Computed values

Q: What does PBE+D3(BJ) give for monoclinic InBi2SbTe3Se3 in Cm?
A: The mean atomic volume is 29.9 Å³/atom.

Q: What does PBEsol give for InGaAl2O6 in Cm?
A: The mean atomic volume is 10.8 Å³/atom.